First-principles data

Cs$_2$AgTiF$_6$ [Fm$\bar{3}$m, No. 225] by DFT-PBE → magnetization M 0.1 μB/atom